OH-terminated amorphous SiO2 (4.1 OH nm⁻²), reaction O-H* + HfCp2Me2 → O-Hf(C5H5)2Me* + CH4 (HfCp2Me2 = bis(cyclopentadienyl)dimethylhafnium) at a full inhibitor layer of butylphosphonic acid (bound by BuPO3H2 + OH* → PC4H10O3* + H2O; 3.4 per nm²), less one molecule per cell,, lateral cell area: 1.45 nm² by HSE06-D3(BJ)//r2SCAN+rVV10 (remark: not checked against measurements; a higher saddle may lie on the way; one patch of a glass that a learned potential made; the slab has a lower form) → apparent barrier (transition state vs. separated reactants) 0.08 eV, reaction barrier from the adsorbed state 0.98 eV, ΔE‡ shift of the TS level by the inhibitor (inhibited − uninhibited, best site on each) 0.91 eV